r2SCAN+rVV10 run on FHOZn in Pnma finished: magnetization M = 0.00 Bohr magnetons per atom
r2SCAN meta-GGA run on IrRu₂W in Cmcm finished: magnetization M = 0.00 Bohr magnetons per atom
r2SCAN meta-GGA run on Mg2RhSb in F-43m finished: magnetization M = 0.00 Bohr magnetons per atom
GGA-PBEsol run on Ca₂GeO₅Zn in Pnma finished: magnetization M = 0.00 Bohr magnetons per atom
HSE06 hybrid DFT run on CaO₆Sr₂Te in P2₁/c finished: magnetization M = 0.00 Bohr magnetons per atom
r2SCAN+rVV10 run on AsBi₁₂O₂₀ in I23 finished: magnetization M = 0.00 Bohr magnetons per atom
r2SCAN meta-GGA run on AsRhSe in P2₁3 finished: magnetization M = 0.00 Bohr magnetons per atom
r2SCAN+rVV10 run on HfLiNO₃RbSc in Pmma finished: magnetization M = 0.00 Bohr magnetons per atom
r2SCAN meta-GGA run on CaO₂Pb in C2/c finished: magnetization M = 0.00 Bohr magnetons per atom
r2SCAN+rVV10 run on Ca₈N₂Sn in Immm finished: magnetization M = 0.00 Bohr magnetons per atom
r2SCAN meta-GGA run on Mn4VN5 in I4/m finished: magnetization M = 0.00 Bohr magnetons per atom
r2SCAN meta-GGA run on Mg2Ti9N10 in P-3m1 finished: magnetization M = 0.00 Bohr magnetons per atom
r2SCAN meta-GGA run on Al₂O₉Te₂ in R-3c finished: magnetization M = 0.00 Bohr magnetons per atom
r2SCAN meta-GGA run on alpha-O₇Si₂Y₂ in P-1 finished: magnetization M = 0.00 Bohr magnetons per atom
r2SCAN+rVV10 run on In₂O₅Ti in Cmcm finished: magnetization M = 0.00 Bohr magnetons per atom
r2SCANh run on Ba₃₁CaN₃₂SiTi₇ in P1 finished: magnetization M = 0.00 Bohr magnetons per atom
r2SCAN+rVV10 run on ZrMo3Te6I2 in P63/mmc finished: magnetization M = 0.00 Bohr magnetons per atom
r2SCAN+D4 run on S₂Th in P-3m1 finished: magnetization M = 0.00 Bohr magnetons per atom
r2SCAN+U run on Al₂KNi₂O₁₂SbSi₂ in C2 finished: magnetization M = 0.00 Bohr magnetons per atom
r2SCAN meta-GGA run on Co₄Fe₃Mn₂Pd₉ in P4/mmm (remark: the magnetic order is undecided) finished: magnetization M = 1.49 Bohr magnetons per atom
r2SCAN meta-GGA run on NiPd₄SiSn in P4/mmm finished: magnetization M = 0.00 Bohr magnetons per atom
r2SCAN meta-GGA run on Al₄FeOs in I4₁/amd finished: magnetization M = 0.00 Bohr magnetons per atom
r2SCAN meta-GGA run on Ba₃F₁₂Y₂ in P4/mbm finished: magnetization M = 0.00 Bohr magnetons per atom
r2SCAN meta-GGA run on Ti9Ta3Sn6C8 in Pm finished: magnetization M = 0.00 Bohr magnetons per atom
r2SCAN meta-GGA run on CuInO₃ in P6₃/mmc finished: magnetization M = 0.00 Bohr magnetons per atom
r2SCAN meta-GGA run on Ba2CeRuO6 in Fm-3m finished: magnetization M = 0.00 Bohr magnetons per atom
r2SCAN meta-GGA run on BaCs₂O₄Si in P2₁3 finished: magnetization M = 0.00 Bohr magnetons per atom
r2SCAN+U run on MgFe2O4 in R-3m finished: magnetization M = 0.00 Bohr magnetons per atom; vs observed: MgFe2O4 (spinel, Fd-3m): saturation moment per atom 0.157 μB
r2SCAN meta-GGA run on CuP in Pbca finished: magnetization M = 0.00 Bohr magnetons per atom
OFR2 run on As₃IrNi₃Se₅ in P1 finished: magnetization M = 0.00 Bohr magnetons per atom
HSE06 hybrid DFT run on LaO₄Pa in I4₁/a finished: magnetization M = 0.00 Bohr magnetons per atom
r2SCAN meta-GGA run on C₂O₆Pb in P2₁/c finished: magnetization M = 0.00 Bohr magnetons per atom